We ran r2SCAN with spin-orbit coupling on NaTlS3 (space group #36) and found that its spin splitting at the top of the valence band with the r2SCAN meta-GGA is 20 meV, its spin splitting at the bottom of the conduction band with the r2SCAN meta-GGA is 211 meV and its valley splitting at the valence band maximum (r2SCAN) is 20 meV. We ran r2SCAN with spin-orbit coupling on LiCu2AsS4 (space group #121) and found that its spin splitting at the top of the valence band with the r2SCAN meta-GGA is 0.000 meV, its linear spin-splitting coefficient at the valence band maximum (r2SCAN) is 0.08 eV Å, its Rashba character of the spin texture around the valence band maximum in r²SCAN is 0.00 %, its spin splitting at the bottom of the conduction band with the r2SCAN meta-GGA is 0.000 meV and its linear spin-splitting coefficient at the conduction band minimum (r2SCAN) is 0.03 eV Å.